Simulation summary

Compound, Space group, Theory, Magnetic moment per atom [μ_B/atom]
AuF8Pb, "P-1, #2", HSE, 0.00
CaF4Sn, "P4/nmm, #129", HSE06+D3, 0.00